## CrPb2 (space group P6222)
r2SCAN results
magnetic moment: 1.42 μB per atom

## MoIrCo2 (space group P4/mmm)
PBE results
magnetic moment: 0.20 μB per atom

## VAlN2 (space group P-4m2)
optB88-vdW results
magnetic moment: 0.45 μB per atom

## Ru<sub>2</sub>Si (space group P-62m), in the unit cell of Pd<sub>2</sub>Si
PBE results
magnetic moment: 0.10 μB per atom